## Sm4Ge3S12 (space group R3c)
DFT-r2SCAN results
number of electrons in occupied 5d states per Sm atom: 1.7
number of electrons in occupied 4s states per Ge atom: 1.2
germanium 4s band centre (filled states only, valence band top at zero): -9.96 eV
number of electrons in occupied 4p states per Ge atom: 2.2
number of electrons in occupied 3p states per S atom: 4.6
sulfur 3p band centre (filled states only, valence band top at zero): -2.23 eV

## Bi3O5 (space group P-1)
DFT-r2SCAN results
conduction-band effective mass: 1.30 m₀

## AlTa3 (space group Pm-3n)
DFT-r2SCAN results
elastic tensor component C11: 328 GPa
elastic tensor component C12: 115 GPa
elastic tensor component C44: 15.8 GPa

## NaCs2GeSb2 (space group Ibam)
r²SCAN+rVV10 results
density of states at the Fermi level: 0.27 per eV per atom

## K2MnF6 (space group Fm-3m)
DFT-HSE06 results
calculated band-gap energy: 5.8 eV

## CoLa2N3 (space group Immm)
DFT-r2SCAN results
saturation magnetization: 0.28 T
spin polarization at EF: -68 %

## LaCoRuGe2 (space group I-4m2), 99Ru Mössbauer spectrum
DFT-r2SCAN results
isomer shift (IS) at the Ru site relative to Ru metal: -0.36 mm/s
electric quadrupole interaction parameter eQV_zz for ruthenium: -0.07 mm/s
Vzz at the Ru nucleus: -0.89 ×10²¹ V/m²
asymmetry parameter η of the Ru EFG tensor: 0.00

## HfSc2YP4 (space group P2/m)
DFT-r2SCAN results
number of electrons in occupied 4d states per Y atom: 2.2
number of electrons in occupied 3d states per Sc atom: 1.8
centroid of the occupied Sc 3d PDOS (EF = 0): -3.09 eV
number of electrons in occupied 5d states per Hf atom: 2.9
number of electrons in occupied 3p states per P atom: 4.0
centroid of the occupied P 3p PDOS (EF = 0): -3.33 eV

## IrLaCa2Ba (space group P4/mmm)
DFT-r2SCAN results
D(EF) with spin-orbit interaction: 0.81 per eV per atom

## C20H22MnN12O4 (space group P-1)
r²SCAN+rVV10 results
E_hull: 212 meV atom⁻¹
cohesive energy: 4.89 eV atom⁻¹
calculated density: 1.67 g/cc

## KPuAs2O8 (space group C2/m)
DFT-HSE06 results
calculated Eg^dir: 2.28 eV

## Pt3CoV2 (space group Cmmm)
DFT-r2SCAN results
remark: metallic, and in good metals electrons carry most of the heat
Pugh's ratio B/G: 1.85
longitudinal acoustic velocity: 5.01 km/s
transverse elastic wave velocity vt: 2.80 km/s
Debye-averaged speed of sound: 3.12 km/s
Debye temp.: 386 K
minimum lattice thermal conductivity: 1.0 W/m-K

## Sr2IrGe2 (space group C2/m)
DFT-r2SCAN results
formation energy from the elements: -0.7 eV atom⁻¹

## IrRhCr2 (space group Pmm2)
DFT-r2SCAN results
calculated SOC-corrected band gap: 0.00 eV

## CsBaSiO4H (space group P2_1)
DFT-r2SCAN results
DOS effective mass md* of the conduction band: 0.50 m₀
effective density of states for electrons at room temperature: 9e+18 cm^-3
energy difference between the first and second conduction bands: 1.20 eV
hole effective mass mp*: 13 m₀
DOS effective mass m*_DOS (holes): 14 m₀
effective DOS Nv (T = 300 K): 1.4e+21 cm^-3

## HgNaRbF6 (space group P312)
DFT-r2SCAN results
net magnetization: 0.2 μB per atom